First-principles data

Compound  Symmetry  Method  Result  experimental value
FeGeF8  Pmn21  r2SCAN+U+rVV10  crystallographic density D_x 3.93 g/cm3; E_hull (compound itself excluded from the hull) 47 meV atom⁻¹  -
TaNiGa  Cmcm  r2SCAN+rVV10  crystallographic density D_x 12.53 g/cm3; E_hull (compound itself excluded from the hull) 5 meV atom⁻¹; E_coh 5.83 eV atom⁻¹; total DOS at the Fermi energy 0.59 per eV per atom  -
Cs6AuO2I  P-6m2  DFT-r2SCAN  crystallographic density D_x 4.83 g/cm3; E_hull (compound itself excluded from the hull) 2 meV atom⁻¹; E_coh 2.59 eV atom⁻¹  -
indium(I) chloride  P2₁3  r2SCAN+rVV10  crystallographic density D_x 4.26 g/cm3; E_coh 2.95 eV atom⁻¹  InCl (phase not stated): density 4.19 g/cm³ (cubic)